DFT results

DFT-LDA run on Hf2Si [I4/mcm], Ga substituting for Hf, 1 in 16 finished: DOS near EF (about ±0.4 eV) = 0.544 states/eV per atom
r2SCAN meta-GGA run on V10Ge7 [P-31m, No. 162], neutral native Ge interstitial, simulation box of 34 atoms finished: DOS near EF (about ±0.4 eV) = 0.750 states/eV per atom
r²SCAN+rVV10 run on ScRhNiZn [F-43m, No. 216], substitutional Fe impurity at the Ni site, 1 in every 8 substituted finished: DOS near EF (about ±0.4 eV) = 0.381 states/eV per atom
r²SCAN+rVV10 run on Sc4CSeS2 [I4/mmm, No. 139] finished: DOS near EF (about ±0.4 eV) = 0.353 states/eV per atom
optB88-vdW run on Nb2W2S5Se3 [P1, No. 1], substitutional P impurity at the Se site (site 1 of 3), 1 in every 6 substituted finished: DOS near EF (about ±0.4 eV) = 0.535 states/eV per atom
DFT (PBEsol) run on La2Cu6P3 [P-62m, No. 189] finished: DOS near EF (about ±0.4 eV) = 0.405 states/eV per atom, polycrystalline shear modulus in the Voigt-Reuss-Hill approximation = 59.49 GPa, E_Hill = 153.0 GPa, elastic constant C11 = 192.9 GPa, elastic constant C12 = 87.58 GPa, elastic constant C13 = 74.51 GPa
DFT (PBEsol) run on IrAu8 [I4/mmm, No. 139], substitutional Cu impurity at the Au site (next to 11 Au and 1 Ir), dopant: Cu, 6.25% finished: DOS near EF (about ±0.4 eV) = 0.541 states/eV per atom
TM run on CaPt3P [I4mm], neutral P vacancy, 25-atom cell finished: DOS near EF (about ±0.4 eV) = 0.379 states/eV per atom